With PET-MAD-S 1.6 (machine-learned potential), we obtain for CsAlTe2 (space group I4/mcm) a formation energy of -1.00 eV/atom.

With DFT (r2SCAN), we obtain for RhPt3Zn4 (space group P4/mmm) a formation energy of -0.59 eV/atom.

Calculations on TaRu5Si4 (space group P4/mmm) with vdW-DF-C09 (remark: doubtful: it includes the strain energy of another functional's geometry) yield a formation energy of -0.60 eV/atom.

Calculations on BaCa2Ag3O6 (space group C2/m) with hybrid DFT (HSE06) yield a formation energy of -1.35 eV/atom.

With DFT (r2SCAN), we obtain for Ta3NbRh12 (space group Im-3m) a formation energy of -0.62 eV/atom.

With GAM, we obtain for Mn2Fe5 (space group P-1) (remark: doubtful: it includes the strain energy of another functional's geometry) a formation energy of 0.10 eV/atom.

Calculations on SnGe2SiSe8 (space group P2) with DFT-PBEsol yield a formation energy of -0.28 eV/atom.

Calculations on Zn6Te5S (space group P31m) with OFR2 (remark: doubtful: it includes the strain energy of another functional's geometry) yield a formation energy of -0.53 eV/atom.

Calculations on IrIn2O6 (space group P42/mnm) with DFT-PBEsol (remark: doubtful) yield a formation energy of -1.16 eV/atom.

Calculations on Cs2KNa3I6 (space group Cm) with DFT-PBEsol yield a formation energy of -1.52 eV/atom.

With PET-MAD-S 1.6 (machine-learned potential), we obtain for CsMo3S3 (space group P63/m) a formation energy of -1.00 eV/atom.

Calculations on TaMo2ReSe8 (space group Pmm2) with HSE06+D3(BJ) yield a formation energy of -0.67 eV/atom.

Calculations on Hf5In2 (space group C2/m) with DFT-PBEsol yield a formation energy of -0.14 eV/atom.

Calculations on ZrTiMo2C4 (space group C2/m) with SevenNet-l3i5 (machine-learned potential) yield a formation energy of -0.45 eV/atom.

With r2SCAN+D3(BJ)+SOC, we obtain for an isolated sheet of Mo2S3Te (space group P2/m) (1L nanosheet) (remark: doubtful: it includes the strain energy of another functional's geometry) a formation energy of -0.76 eV/atom.

With PET-OMat-S (machine-learned potential), we obtain for Ca4FeMn2C5 (space group C2/m) a formation energy of 0.00 eV/atom.

With DFT (r2SCAN), we obtain for Ba2Au6Tl5In (space group Pm) a formation energy of -0.41 eV/atom.

With DFT-PBEsol, we obtain for BaMgSi (space group Pnma) a formation energy of -0.39 eV/atom.

Calculations on Rb2CuAuCl6 (space group I4/mmm) with DFT (r2SCAN) yield a formation energy of -1.29 eV/atom.

With DFT (r2SCAN), we obtain for InGeBr3 (space group R-3) (remark: doubtful: it includes the strain energy of another functional's geometry) a formation energy of -0.72 eV/atom.

With hybrid DFT (HSE06), we obtain for NiCo (space group P2/m) (remark: doubtful: it includes the strain energy of another functional's geometry) a formation energy of -0.07 eV/atom.

With DFT (r2SCAN), we obtain for Ba4Mg3Cd (space group Im-3m) a formation energy of -0.12 eV/atom.

Calculations on TiPtCo2 (space group P21/m) with DFT-PBEsol yield a formation energy of -0.46 eV/atom.

Calculations on CoNi5Al9 (space group R3) with PET-OMat-S (machine-learned potential) yield a formation energy of -0.59 eV/atom.